When LiZrPt2 (P4/mmm) is calculated with PBEsol (remark: doubtful), the Hill-averaged Young's modulus is 144.7 GPa, the VRH Poisson's ratio is 0.346 and the longitudinal acoustic velocity (polycrystalline average) is 4.221 km s⁻¹.